Simulation summary

crystal, theory, remark, thermochemical threshold Eth(0 K) [eV]
the gas-phase dissociative ionization e⁻ + HfCpCl3 → HfCpCl2 + Cl⁺ + 2 e⁻, B2GP-PLYP-D3(BJ)//ωB97X-D3(BJ), not checked against measurements, 17.99